Simulation summary

DFT (r2SCAN) predicts that MgP2O6 (C2) has an E_form of -2.55 eV atom⁻¹.
DFT (r2SCAN) predicts that Ba2MgUO6 (barium magnesium uranium oxide) (Fm-3m) has an E_form of -3.31 eV atom⁻¹. Experimentally, it has a formation enthalpy of -3245.9 kJ/mol (298.15 K).
DFT (r2SCAN) predicts that SrAl2S4 (strontium aluminum sulfide) (Fdd2) has an E_form of -1.66 eV atom⁻¹.
DFT (r2SCAN) gives NaPtGe (I-42m) an E_form of -0.49 eV atom⁻¹.